DFT results

When the tetragonal CoNiSi4(110) surface (I4_1/amd) (thickness t = 3.8 Å) is calculated with DFT (PBEsol), the surface energy is 1.74 J/m².
When rhombohedral Sb2STe2 (R3m) is calculated with PET-OMAD-S+D3(BJ) (machine-learned potential), the lowest optical phonon at the zone centre (negative if imaginary) is 57.14 cm⁻¹.